Computed values

transition-state theory on r2SCAN+rVV10 predicts that the reaction [C2H5O]* + HfI4 → I* + [C2H5O]HfI3 at a full inhibitor layer of ethanol (bound by EtOH → C2H5O* + ½ H2; 6.7 per nm²), less one molecule per cell, on bare W(110) (1.48 nm² cell, gas at 10 Pa) (remark: not checked against measurements; from a constrained structure, not a true saddle; the reference layer relaxed to a lower form; the separated products may be too high; the top may be a constrained point on the way into the layer; with estimated vibrations) has a log10(net TOF / s⁻¹) at 250 °C, without competing reactions of -12.9 and a log10(net TOF / s⁻¹) at 350 °C, without competing reactions of -11.1.

transition-state theory on optB88-vdW//r2SCAN+rVV10 gives the reaction MoCl5 → MoCl4* + Cl* at a full inhibitor layer of (dimethylamino)trimethylsilane (bound by SiMe3(NMe2) → SiC3H9* + C2H6N*; 1.1 per nm²), less one molecule per cell, on Mo(110), with half a layer of O in threefold hollows (2×1) (1.82 nm² cell, gas at 10 Pa) (remark: not checked against measurements; an upper limit; other bonds change too; with estimated vibrations) a log10(net TOF / s⁻¹) at 250 °C, without competing reactions of 4.1, a log10(net TOF / s⁻¹) at 400 °C, without competing reactions of 4.1 and a log10(net TOF / s⁻¹) at 550 °C, without competing reactions of 4.0.

transition-state theory on rev-vdW-DF2//r2SCAN+rVV10 predicts that the reaction HfCl4 → HfCl4 (which only trades Cl with the surface, and is left with no bond to it) on β-Si3N4(0001) terminated with 6.0 Cl/nm² and 6.0 NH/nm² (1.50 nm² supercell, gas pressure 10 Pa) (remark: this method missed its lab check on sticking probabilities) has an Arrhenius E_a of the reaction from the adsorbed state at 250 °C of 1.58 eV, a log10(k/s⁻¹) from the adsorbed state at 250 °C of -3.4 and a log10 of the site-normalized forward reaction rate in s⁻¹ at 250 °C, treating the reaction as irreversible of -13.7.

rev-vdW-DF2//r2SCAN+rVV10 predicts that the reaction O-H* + Y(MeCp)3 → O-Y(MeCp)2* + MeCpH (Y(MeCp)3 = tris(methylcyclopentadienyl)yttrium) at a full inhibitor layer of aniline (bound by aniline + OH* → C6H6N* + H2O; 4.2 per nm²), less one molecule per cell, on amorphous HfO2 with 6.7 OH/nm² (1.19 nm² surface unit cell) (remark: not checked against measurements; a surface atom is drawn up, over an unknown barrier; an unconfirmed saddle; one patch of a glass that a learned potential made) has a transition-state level, with the zero of energy at the separated reactants of 1.59 eV, an activation barrier from the adsorbed state of 2.44 eV and a transition-state energy difference between the inhibited and uninhibited surfaces (inhibited − uninhibited, each at its best site) of 2.41 eV.

rev-vdW-DF2//r2SCAN+rVV10 predicts that H2 adsorbed on product surface of O-H* + WCl5 → O-WCl4* + HCl on methylated amorphous SiO2 (a model for SiOCH with 2.8 Si-CH3 and 1.4 OH per square nanometer) (1.45 nm² surface unit cell) (remark: not checked against measurements; one patch of a glass that a learned potential made; the reference surface relaxed to a lower form; the slab may have a lower form) has an adsorption energy for molecular (undissociated) adsorption, negative if favourable of -0.03 eV.

transition-state theory on optB88-vdW//r2SCAN+rVV10 predicts that bis(acetylacetonato)dicarbonylruthenium adsorbed on amorphous TiO2 with 4.1 OH per nm² (1.46 nm² cell) (remark: not checked against measurements; a lower, reacted state exists; one patch of a glass that a learned potential made) has an Arrhenius E_a for molecular desorption at 250 °C of 1.34 eV, a log10 k_des (k_des in s⁻¹) for desorption of the intact molecule at 150 °C of 4.4, a log10 k_des (k_des in s⁻¹) for desorption of the intact molecule at 250 °C of 7.4, a log10 k_des (k_des in s⁻¹) for desorption of the intact molecule at 350 °C of 9.5 and a log10 k_des (k_des in s⁻¹) for desorption of the intact molecule at 450 °C of 11.0.

r2SCAN+rVV10 predicts that the reaction Ru(dmbd)(CO)2* + H2 → Ru(dmbd)(CO)2(H2) (which leaves the surface) on wurtzite CoO(0001) with 5.7 bridging OH per nm² (a model of cobalt's native oxide), carrying the product of Ru(dmbd)(CO)3 → Ru(dmbd)(CO)2* + CO (1.40 nm² surface unit cell) has a partial charge of the reacting O atom at the transition state from Bader analysis of -1.22 e and a partial charge of the reacting Ru atom at the transition state from Bader analysis of 0.80 e.

r2SCAN+rVV10 gives bis(tert-butylimido)bis(dimethylamido)molybdenum adsorbed on Si(100)-(2×1):H with one H per dimer atom (2.36 nm² surface unit cell) (remark: not checked against measurements) an adsorption energy for molecular (undissociated) adsorption, negative if favourable of -0.68 eV.

transition-state theory on HSE06-D3(BJ)//r2SCAN+rVV10 predicts that the reaction [C4H9S]* + Zr(NMe2)4 → NMe2* + [C4H9S]Zr(NMe2)3 (Zr(NMe2)4 = tetrakis(dimethylamido)zirconium) at a full inhibitor layer of butanethiol (bound by BuSH + OH* → C4H9S* + H2O; 3.0 per nm²), less one molecule per cell, on hydroxylated monoclinic ZrO2(-111), with 4.5 bridging OH per nm² (1.33 nm² cell, gas at 10 Pa) (remark: not checked against measurements; no saddle was found; the adsorbed product is only the whole precursor, with a bridging ligand; the products lie above the transition state; with estimated vibrations) has a log10(net TOF / s⁻¹) at 150 °C, without competing reactions of -3.4, a log10(net TOF / s⁻¹) at 250 °C, without competing reactions of -2.1 and a log10(net TOF / s⁻¹) at 350 °C, without competing reactions of -1.2.

rev-vdW-DF2//r2SCAN+rVV10 predicts that the reaction C4H9S* → C4H9* + S* at a full inhibitor layer of butanethiol (bound by BuSH → C4H9S* + H*; 2.5 per nm²) on pristine TiC(100) (1.21 nm² surface unit cell) (remark: r2SCAN+rVV10 missed its lab check on layers' densities and losses; a product that is written as adsorbed lies loose; the products may lie far above their lowest places) has an energy of reaction to the adsorbed products of 0.71 eV.

transition-state theory on HSE06-D3(BJ)//r2SCAN+rVV10 (no better than guessing on published processes) predicts that the initial uptake of (1-ethyl-1,4-cyclohexadiene)(ethylbenzene)ruthenium with no inhibitor on native oxide on Co (wurtzite CoO(0001), 5.7 bridging OH nm⁻²) versus amorphous SiO2 (4.1 OH nm⁻²) (under 10 Pa of precursor) (remark: r2SCAN+rVV10 missed its lab check on sticking probabilities; first steps on ideal surfaces, not a film's selectivity; one patch of a glass that a learned potential made; the limits are for a further step that takes 1 s or no time; the reference surface relaxed to a lower form; the slab has a lower form; this approach missed its lab check on selectivity; uptake on SiO2 is rough; uptake on oxidised Co may be too low) has a lower bound on log₁₀(r_Co,ox/r_SiO2) for oxidized Co at 150 °C of -11.1, a lower bound on log₁₀(r_Co,ox/r_SiO2) for oxidized Co at 250 °C of -9.7, a lower bound on log₁₀(r_Co,ox/r_SiO2) for oxidized Co at 350 °C of -8.2, an upper estimate of the log10 relative uptake rate, surface-oxidized Co versus SiO2, at 150 °C of -6.0, an upper estimate of the log10 relative uptake rate, surface-oxidized Co versus SiO2, at 250 °C of -1.8 and an upper estimate of the log10 relative uptake rate, surface-oxidized Co versus SiO2, at 350 °C of -0.1.

r2SCAN+rVV10 gives HfCl4 adsorbed on a full inhibitor layer of aniline (bound by aniline → C6H6N* + ½ H2; 3.3 per nm²), less one molecule per cell, on Ru(10-10) (clean surface) (0.92 nm² surface unit cell) (remark: not checked against measurements; r2SCAN+rVV10's magnetism here may be an artefact) an adsorption energy for molecular (undissociated) adsorption, negative if favourable of -1.72 eV.

transition-state theory on r2SCAN+rVV10 predicts that the reaction Ru(chd)(CO)3 → Ru(chd)(CO)2* + CO* (Ru(chd)(CO)3 = tricarbonyl(1,3-cyclohexadiene)ruthenium) at a full inhibitor layer of butanethiol (bound by BuSH → C4H9S* + ½ H2; 6.1 per nm²) on Cu(111) (clean surface) (1.48 nm² supercell, gas pressure 10 Pa) (remark: not checked against measurements; a surface atom is drawn up, over an unknown barrier; from a constrained structure, not a true saddle; the final products' energy is unknown; with estimated vibrations) has a log10(net TOF / s⁻¹) at 150 °C, without competing reactions of -52.8, a log10(net TOF / s⁻¹) at 250 °C, without competing reactions of -43.0 and a log10(net TOF / s⁻¹) at 350 °C, without competing reactions of -36.4.

transition-state theory on optB88-vdW//r2SCAN+rVV10 predicts that the reaction [C2H5S]* + Mo(CO)6 → [C2H5S]Mo(CO)5* + CO at a full inhibitor layer of ethanethiol (bound by EtSH → C2H5S* + ½ H2; 5.0 per nm²), less one molecule per cell, on pristine TiN(100) (1.78 nm² supercell, gas pressure 10 Pa) (remark: not checked against measurements; with estimated vibrations) has an Arrhenius E_a of the reaction from the adsorbed state at 250 °C of 1.02 eV, a log10(k/s⁻¹) from the adsorbed state at 250 °C of 3.2 and a decadic logarithm of the reaction probability per incident molecule at 250 °C of -8.3.

r2SCAN+rVV10 gives tris(acetylacetonato)ruthenium adsorbed on native-oxide model for ruthenium consisting of a disordered RuO2 layer on Ru(0001) with 3.8 OH per square nanometre (1.57 nm² surface unit cell) (remark: not checked against measurements; one patch of a glass that a learned potential made) an adsorption energy for molecular (undissociated) adsorption, negative if favourable of -1.86 eV.

transition-state theory on optB88-vdW//r2SCAN+rVV10 predicts that the reaction O-H* + Hf(MeCp)2Me(OMe) → O-Hf(MeCp)2(OMe)* + CH4 (Hf(MeCp)2Me(OMe) = methoxo(methyl)bis(methylcyclopentadienyl)hafnium) on OH-terminated 4H-SiC(0001) (one OH per surface Si atom) (0.98 nm² supercell, gas pressure 10 Pa) (remark: r2SCAN+rVV10 missed its lab check on sticking probabilities; on the hexagonally stacked one of this polytype's two terraces; the saddle may be that of another motion) has a log10(net TOF / s⁻¹) at 150 °C, without competing reactions of -6.8, a log10(net TOF / s⁻¹) at 250 °C, without competing reactions of -6.4, a log10(net TOF / s⁻¹) at 350 °C, without competing reactions of -6.1 and a log10(net TOF / s⁻¹) at 450 °C, without competing reactions of -5.8.

rev-vdW-DF2//r2SCAN+rVV10 gives the reaction Ru(EtCp)* + H2 → RuH* + EtCpH on amorphous WO3 with 4.1 OH per nm² (a model of tungsten's native oxide), carrying the product of O-H* + Ru(EtCp)(NC4H4) → O-Ru(EtCp)* + pyrrole (1.46 nm² surface unit cell) (remark: not checked against measurements; one patch of a glass that a learned potential made; the reference surface relaxed to a lower form) a reaction energy before product desorption, relative to the separated reactants of 0.28 eV and an overall reaction energy, separated reactants to separated products (annealed surface) of 2.61 eV.

transition-state theory on r2SCAN+rVV10 predicts that the reaction HfCl4 → HfCl3* + Cl* at a full inhibitor layer of ethanol (bound by EtOH → C2H5O* + ½ H2; 7.8 per nm²) on bare TaN(100) (cubic, distorted) (1.54 nm² supercell, gas pressure 10 Pa) (remark: not checked against measurements; from a constrained structure, not a true saddle; its electronic state is in doubt; the ideal slab's distortion is peculiar to this cell; with estimated vibrations) has an Arrhenius E_a of the reaction from the adsorbed state at 250 °C of 3.57 eV, a log10(A / s⁻¹) for the reaction from the adsorbed state at 250 °C of 11.6, a log10(k/s⁻¹) from the adsorbed state at 250 °C of -22.8 and a decadic logarithm of the reaction probability per incident molecule at 250 °C of -36.8.

HSE06-D3(BJ)//r2SCAN+rVV10 predicts that the reaction Ru(C5H5)Et(CO)* + H2 → RuH(C5H5)(CO)* + C2H6 on AlN(0001), with NH2 on three in four of the top Al atoms and NH3 on the rest, carrying the product of RuCpEt(CO)2 → Ru(C5H5)Et(CO)* + CO (1.00 nm² surface unit cell) (remark: not checked against measurements; other bonds change too; the gaseous product is hardly bound there; the polar slab has an unscreened field; the precursor's own reaction is doubtful) has a reaction energy before product desorption, relative to the separated reactants of -0.70 eV.

optB88-vdW//r2SCAN+rVV10 predicts that the reaction C4H10O3P* + H2O → BuPO3H2 + OH* at a full inhibitor layer of butylphosphonic acid (bound by BuPO3H2 → PC4H10O3* + ½ H2; 4.8 per nm²) on bare Pt(111) (1.67 nm² cell) (remark: r2SCAN+rVV10 missed its lab check on layers' densities and losses; other bonds change too) has a reaction energy from the separated reactants to the separated products of 2.63 eV and a by-product desorption energy of 2.00 eV.

transition-state theory on rev-vdW-DF2//r2SCAN+rVV10 predicts that the reaction O-H* + HfCl4 → O-HfCl3* + HCl on Si0.5Ge0.5(100), with OH on each dimer's Si and H on its Ge, on alternate sides of the row (1.22 nm² cell, gas at 10 Pa) (remark: this method missed its lab check on sticking probabilities; one random arrangement of the alloy) has an Arrhenius E_a of the reaction from the adsorbed state at 250 °C of 0.53 eV, a log10(k/s⁻¹) from the adsorbed state at 250 °C of 7.7, a log k_b (base 10, backward reaction, s⁻¹) at 250 °C of 9.2 and a decadic logarithm of the reaction probability per incident molecule at 250 °C of -0.5.

r2SCAN+rVV10 gives the reaction O-H* + Ru(cymene)(chd) → O-Ru(cymene)(chd·H)* (Ru(cymene)(chd) = (1,3-cyclohexadiene)(p-cymene)ruthenium) on amorphous Ta2O5 with 4.7 OH/nm² (1.27 nm² surface unit cell) (remark: not checked against measurements; one patch of a glass that a learned potential made; other bonds change too; the slab has a lower form) a reaction energy before product desorption, relative to the separated reactants of -1.17 eV.

transition-state theory on r2SCAN+rVV10 gives the reaction Si3H8 → SiH(SiH3)2* + H* (with one of the surface's OH pulled off it and onto the Si in the product's settled form, so that the unit has no bond to the surface) on amorphous Al2O3 with 7.2 OH/nm² (1.11 nm² supercell, gas pressure 10 Pa) (remark: this method missed its lab check on sticking probabilities; a higher saddle may lie on the way; includes a surface proton's move; one patch of a glass that a learned potential made; the slab has a lower form; with estimated vibrations) a log10(A / s⁻¹) for the reaction from the adsorbed state at 250 °C of 11.4 and a log10(k/s⁻¹) from the adsorbed state at 250 °C of -2.6.